Computed values

crystal & symmetry & functional & result \\
\hline
tetragonal CoPdSb & #129 & r²SCAN & electronic density of states N(E_F) with SO coupling 0.23 per eV per atom \\
tetragonal TaCuAl2 & #123 & r²SCAN & electronic density of states N(E_F) with SO coupling 0.25 per eV per atom; cohesive energy including spin-orbit coupling 4.93 eV per atom \\
tetragonal Zr8Pt3Ag & #123 & r²SCAN & electronic density of states N(E_F) with SO coupling 0.49 per eV per atom \\
orthorhombic Ba14SrIr & #44 & r²SCAN & electronic density of states N(E_F) with SO coupling 0.83 per eV per atom \\
cubic HfCoRuIn & #216 & r²SCAN & electronic density of states N(E_F) with SO coupling 0.11 per eV per atom \\
monoclinic La4PTeS2 & #10 & r2SCAN+rVV10 & electronic density of states N(E_F) with SO coupling 0.44 per eV per atom \\
TlFeCrS3 & P21/m & r²SCAN & electronic density of states N(E_F) with SO coupling 0.13 per eV per atom \\
Pd8SnP2 & C2/m & r²SCAN & electronic density of states N(E_F) with SO coupling 0.38 per eV per atom \\
skutterudite EuFe4Sb12 & - & r²SCAN & electronic density of states N(E_F) with SO coupling 0.37 per eV per atom \\
Y2OTe2 & Ibam & r2SCAN+rVV10 & electronic density of states N(E_F) with SO coupling 0.002 per eV per atom \\
tetragonal Pa2N2Po & #139 & r²SCAN & electronic density of states N(E_F) with SO coupling 1.10 per eV per atom \\
monoclinic BaNiPaSe4 & #11 & r2SCAN+rVV10 & electronic density of states N(E_F) with SO coupling 0.29 per eV per atom \\
hexagonal Y3Mg3PtGe2 & #189 & r²SCAN & electronic density of states N(E_F) with SO coupling 0.28 per eV per atom \\
monoclinic CrSb2Se4 & #12 & r2SCAN+rVV10 & electronic density of states N(E_F) with SO coupling 0.20 per eV per atom \\
tetragonal Sc5HfAl4 & #123 & r²SCAN & electronic density of states N(E_F) with SO coupling 0.62 per eV per atom; cohesive energy including spin-orbit coupling 4.41 eV per atom \\
Rh2VSn & I4/mmm & r²SCAN & electronic density of states N(E_F) with SO coupling 0.38 per eV per atom \\